Within RPBE, InAl2GaPAs3 in Pm (+1.5% biaxial strain in the (001) plane) is found to have a hole mass (harmonic mean over directions) of 0.178 m_e.